First-principles data

With r2SCAN, we obtain for F solute occupying an interstitial site at a Σ75 (3 -4 0)/(2 -11 10) asymmetric boundary in bcc Mo, θ = 52.2° (MLFF-screened site, rank 2 out of 129 counting from the most stable, areal solute concentration 0.67 atoms/nm²) a closest F-Mo approach of 2.08 Å, a Bader charge of the F solute of -0.81 e and a F solute Voronoi volume of 14.3 Å³.